Rh$_{5}$Ti (space group Cmmm); DFT-LDA (remark: doubtful: it includes the strain energy of another functional's geometry); E$_{form}$ -0.41 eV/atom
BaGa$_{2}$H$_{2}$ (space group P-3m1); DFT (PBEsol); E$_{form}$ -0.51 eV/atom